Computed values

formula, symmetry, case, observed, method, remark, result
MoTaS4, #187, -2% (0001) biaxial strain, -, PBE+D3(BJ), -, DOS within ~0.2 eV of EF 0.385 states/eV per atom; ΔE vs. the undeformed cell 13.39 meV per atom; average of the two in-plane principal stresses (tension taken as positive) -5.901 GPa
Au2Pt3Ag, #5, -, -, r2SCAN meta-GGA, -, cell volume per atom 16.3 Å³ per atom
rock-salt titanium monocarbide, #225, -, -, DFT (PBEsol), -, DOS within ~0.2 eV of EF 0.149 states/eV per atom
Cr2BiAgO8, #82, "+3.6% shear, axes [100] and [001]", -, DFT (PBEsol), -, mean NN distance 1.782 Å; minimum first-shell coordination distance d_min of Ag 2.380 Å; largest Ag–ligand distance in the first coordination shell 2.541 Å
Pb2Si3Ge5, I-4m2, -, -, DFT (PBEsol), -, electronic DOS g(EF) 0.068 states/eV per atom
MgNa2Si2O6, #148, -, -, PBE+D4, doubtful, reciprocal of the direction-averaged inverse hole effective mass 8.236 m_e
In2PAs, P-4m2, -, -, SevenNet-0 (machine-learned potential), -, elastic stiffness c44 24.59 GPa; VRH Poisson's ratio 0.308; Vickers hardness (empirical model) 3.336 GPa; polycrystalline longitudinal elastic wave velocity vl 3.983 km s⁻¹; transverse sound velocity vt of the polycrystalline aggregate 2.098 km s⁻¹; θD^el 230.7 K
10H-ZnS, P63mc, +1.6% biaxial strain in the (0001) plane, unstrained ZnS (phase not stated): electron mass 0.28 m_e (300 K), DFT (PBE), -, effective mass of electrons 0.16 m_e